crystal  case  method  remark  ETS − E(DB⁰) − E(H2O, gas) [eV]  formation energy of the final state from the neutral dangling bond and gas-phase H2O [eV]
germanium dangling bond back-bonded to three oxygen atoms near the interface of GeO2 with Ge(001)  3.7 Å into the amorphous GeO2 from interface 2, total charge 0, reaction: Ge• + H2O → Ge-OH + H  DFT (r2SCAN)  one path at one site in one model; the released atom ends up bonded, not free; not checked against measurements  1.29  -0.28